Compound  Symmetry  System  Functional  Result
single Pb atom on free-standing graphene with a six-atom vacancy (one ring removed) whose 6 edge atoms are each terminated by one F  -  relaxed adsorption geometry  r²SCAN+rVV10  Bader charge on the Pb atom 0.86 e; atomic moment of lead by Hirshfeld analysis 0.00 μ_B; total spin moment M_tot 0.0 μ_B; r_min(Pb–C) 2.41 angstrom
Ir  Fm-3m, cubic  cleavage along a (111) plane doped with Pb at Ir sites, Pb in the uncleaved crystal, Pb areal density 3.91 nm⁻², i.e. 1 per 4 primitive 2D cells, uncharged cell, interlayer spacing 2.22 Å at the cut  r2SCAN  Bader charge on Pb 0.91 e; shortest lead-iridium distance 2.718 angstrom; out-of-plane expansion at the sheet 0.17 angstrom
Pb adatom on free-standing O-doped 1H-WSe₂ monolayer (one upper-face Se replaced by O)  -  adsorption from the upper side, relaxed  r²SCAN+rVV10  Bader charge on the Pb atom 0.39 e; atomic moment of lead by Hirshfeld analysis 1.22 μ_B; total spin moment M_tot 2 μ_B; r_min(Pb–O) 2.43 angstrom